{"compound": "NiAlGe", "space_group": "F-43m", "method": "DFT-r2SCAN", "rise of the highest Raman-active line for 1% of linear compression [cm⁻¹]": 17.2}